Simulation summary

compound; system; functional; remark; result
non-crystalline HfO2 with 6.7 surface OH groups per square nanometer; "reaction [C7H5O2]* + Hf(NMe2)4 → NMe2* + [C7H5O2]Hf(NMe2)3* (Hf(NMe2)4 = tetrakis(dimethylamido)hafnium) at a full inhibitor layer of benzoic acid (bound by PhCOOH + OH* → C7H5O2* + H2O; 5.0 per nm²), 1.19 nm² supercell, gas pressure 10 Pa"; transition-state theory on rev-vdW-DF2//r2SCAN+rVV10; "not checked against measurements; from a constrained structure, not a true saddle; one patch of a glass that a learned potential made; the final products' energy is unknown; with estimated vibrations"; "lg(r_net / s⁻¹) per site, competing pathways excluded, T = 150 °C -83.6; lg(r_net / s⁻¹) per site, competing pathways excluded, T = 250 °C -69.1; lg(r_net / s⁻¹) per site, competing pathways excluded, T = 350 °C -59.2"
non-crystalline SiO2 with 4.1 surface OH groups per square nanometer; "reaction O-H* + SiH2I2 → O-SiHI2* + H2 at a full inhibitor layer of (dimethylamino)trimethylsilane (bound by SiMe3(NMe2) + H* → SiC3H9* + C2H7N; 2.8 per nm²), 1.45 nm² supercell, gas pressure 10 Pa"; transition-state theory on HSE06-D3(BJ)//r2SCAN+rVV10; "not checked against measurements; one patch of a glass that a learned potential made; the slab has a lower form; with estimated vibrations"; "lg(r_net / s⁻¹) per site, competing pathways excluded, T = 250 °C -17.6; lg(r_net / s⁻¹) per site, competing pathways excluded, T = 400 °C -13.9; lg(r_net / s⁻¹) per site, competing pathways excluded, T = 550 °C -11.5"
bare (100) face of TiN; "reaction Mo(cht)(CO)3 → C10H7MoO3* + H* (by C-H scission, on the surface's metal atoms; Mo(cht)(CO)3 = tricarbonyl(cycloheptatriene)molybdenum) at a full inhibitor layer of bis(dimethylamino)dimethylsilane (bound by SiMe2(NMe2)2 → SiC4H12N* + C2H6N*; 1.1 per nm²), less one molecule per cell,, 1.78 nm² supercell, gas pressure 10 Pa"; transition-state theory on optB88-vdW//r2SCAN+rVV10; "not checked against measurements; assumes that the H is carried off; with estimated vibrations"; "lg(r_net / s⁻¹) per site, competing pathways excluded, T = 150 °C -3.2; lg(r_net / s⁻¹) per site, competing pathways excluded, T = 250 °C -0.1; lg(r_net / s⁻¹) per site, competing pathways excluded, T = 350 °C 1.5"
clean tungsten (110) surface; "reaction [C6H5N]H* + Hf(NEtMe)4 → [C6H5N]Hf(NEtMe)3* + HNEtMe (Hf(NEtMe)4 = tetrakis(ethylmethylamido)hafnium) at a full inhibitor layer of aniline (bound by aniline → C6H6N* + ½ H2; 2.7 per nm²), 1.48 nm² supercell, gas pressure 10 Pa"; transition-state theory on r2SCAN+rVV10; "not checked against measurements; with estimated vibrations"; "lg(r_net / s⁻¹) per site, competing pathways excluded, T = 150 °C -3.3; lg(r_net / s⁻¹) per site, competing pathways excluded, T = 250 °C -4.0; lg(r_net / s⁻¹) per site, competing pathways excluded, T = 350 °C -4.5"
bare Cu(111); "reaction HfCl4 → HfCl3* + Cl* at a full inhibitor layer of isopropanol (bound by iPrOH → C3H7O* + ½ H2; 3.4 per nm²), 1.48 nm² cell, gas at 10 Pa"; transition-state theory on r2SCAN+rVV10; "not checked against measurements; from a constrained structure, not a true saddle; includes a rearrangement of the surface; the inhibitors move aside, over an unknown barrier; the top may be a constrained point on the way into the layer; with estimated vibrations"; "lg(r_net / s⁻¹) per site, competing pathways excluded, T = 150 °C 2.2; lg(r_net / s⁻¹) per site, competing pathways excluded, T = 250 °C 1.9; lg(r_net / s⁻¹) per site, competing pathways excluded, T = 350 °C 1.7"